First-principles data

Compound, Space group, System, Theory, Transition level ε(3-/-) measured from the VBM [eV], Transition level ε(3-/-) measured down from the CBM [eV]
alpha-AgSbS2, #15, vacant Sb site, hybrid DFT (HSE06), 1.33, 0.79